Computed values

[revTPSS] tetragonal GeNbO8SiY (I-4m2) (remark: doubtful: it includes the strain energy of another functional's geometry): energy of formation = -2.56 eV per atom
[rev-vdW-DF2] rhombohedral GaInO2 (R3m): energy of formation = -1.43 eV per atom
[LDA] ScAlN2 (R-3m), R-3m order with 12% unlike pairs (remark: doubtful: it includes the strain energy of another functional's geometry): energy of formation = -1.89 eV per atom
[GGA-PBE] hexagonal C2MoSiTi2 (P6_3mc): energy of formation = -0.69 eV per atom
[LDA] tetragonal GeNiPdSi (P4mm) (remark: doubtful: it includes the strain energy of another functional's geometry): energy of formation = -0.40 eV per atom
[r²SCAN] hexagonal AuCu4In3 (P-6m2): energy of formation = 0.19 eV per atom
[GGA-PBE] hexagonal Bi5MnNd3 (P6_3/mcm): energy of formation = -0.54 eV per atom
[PET-OMat-S (machine-learned potential)] tetragonal Al3Cu2Ni (P4/mmm): energy of formation = -0.35 eV per atom
[revPBE] In3SSeTe, 2D sheet (remark: doubtful: it includes the strain energy of another functional's geometry): energy of formation = -0.47 eV per atom
[GGA-PBE] orthorhombic La4N2Te3 (Pnnm): energy of formation = -1.56 eV per atom
[GGA-PBE] delta2-MoN: energy of formation = -0.15 eV per atom [experiment: MoN (phase not stated): formation enthalpy -17 kcal/mol]
[PBE+D3] Te4Se5 (P1), P1 order with 44% unlike pairs (remark: doubtful: it includes the strain energy of another functional's geometry): energy of formation = 0.03 eV per atom